Calculated properties

compound	case	functional	remark	core-level Zn 2p binding-energy shift (relative to its element's mean in the defect-free film) [eV]
amorphous InGaZnO4	Zn atom (with a share of the trapped electrons; neighbours O at 1.98, 2.01 and 2.04 Å; nearest metal Ga at 2.82 Å; 1.65 Å from the defect) at an O vacancy (charge 0; the missing O was bonded to 2 Ga and 1 Zn; nearest metals Ga at 1.6 Å, Zn at 1.6 Å, Ga at 1.7 Å, Zn at 3.1 Å and In at 3.3 Å)	r2SCAN ΔSCF	not checked against measurements; a learned potential made the glass	0.15